Computed values

crystal & system & theory & remark & highest occupied state relative to that of the ferroelectric Pca2_1 phase (anion alignment) [eV] & CBM position referenced to the CBM of the polar Pca21 phase, using anion alignment [eV] \\
\hline
non-polar orthorhombic (Pbcn) HfO2 with La on 3.12% of the cation sites, Al on 3.12% of the cation sites and compensating vacancies on 1.56% of the O sites & stress-free, one quasi-random Hf30LaAlO63 cell & HSE06 on r²SCAN+rVV10 geometries & not checked against measurements & -0.20 & -0.41 \\
monoclinic (P21/c) ZrO2 with Sb on 18.8% of the cation sites and compensating vacancies on 4.69% of the O sites & stress-free, one quasi-random Zr26Sb6O61 cell & HSE06 on r²SCAN+rVV10 geometries & not checked against measurements & 0.20 & -0.37 \\
B-doped orthorhombic Pbcn HfO$_2$ with 6.25% of cation sites doped and charge-compensating O vacancies on 1.56% of O sites & cell and ions relaxed to zero stress, single Hf$_{30}$B$_2$O$_{63}$ SQS cell & HSE06 on r²SCAN+rVV10 geometries & not checked against measurements & -0.16 & -0.11 \\
monoclinic (P21/c) HfO2 with W on 12.5% of the cation sites and compensating vacancies on 6.25% of the cation sites & stress-free, one quasi-random Hf26W4O64 cell & HSE06 on r²SCAN+rVV10 geometries & not checked against measurements & -0.11 & -0.26 \\